crystal; space group; case; method; remark; result
CaLa4Se5; I4/m; point defect Cl_Se (next to 1 Ca and 5 La), 1 in 15; N12; doubtful: it includes the strain energy of another functional's geometry; ΔE_sub 0.68 eV
AgZn4; C2/m; -; PBEsol; -; lowest q = 0 optical phonon frequency ν_opt (minus sign if imaginary) 80.08 cm^-1
Y3ScSb3Te; Amm2; -; HSE06; -; DOS within ~0.4 eV of EF 0.242 states/eV per atom
Y6As2PTe3; P-1; point defect Se_Te (site 2 of 2), 1 in 9; r2SCAN+SOC; -; DOS within ~0.4 eV of EF 0.338 states/eV per atom
Ag3ZrSe4; Fmm2; -; HSE06; -; average volume per atom 27.8 Å³/atom
BaAl2Si2; I4/mmm; neutral point defect V_Si, 25-atom cell, from the pure elements; OFR2; doubtful: it includes the strain energy of another functional's geometry; formation enthalpy 1.00 eV
BaNb2O6; Pbam; (100) slab, 6.1 Å film; r2SCAN; -; ionization potential (IP) 5.95 eV
Cs2Te3; Immm; neutral point defect V_Te (4-fold site), 35-atom cell; r2SCAN; -; "mean outward relaxation of the nearest neighbours around the defect 0.135 Å; max. displacement of host atoms 0.216 Å"
BaSc2Se4O12; P-1; point defect Fe_Se (site 2 of 2), 1 in 8; r2SCAN; -; "total spin magnetic moment of the cell 4 μB; maximum site-projected spin moment 2.888 μB"
CaLa2RhS4O2; P-1; -; HSE06; doubtful: it includes the strain energy of another functional's geometry; enthalpy of formation -2.03 eV atom⁻¹
Hf5C4N; Immm; (010) surface, 6.9 Å film; PBEsol; -; DOS within ~0.2 eV of EF 0.166 states/eV per atom
Ti4TaAl5; P4/mmm; (110) surface, 7.9 Å film; HSE06; -; work function φ 4.11 eV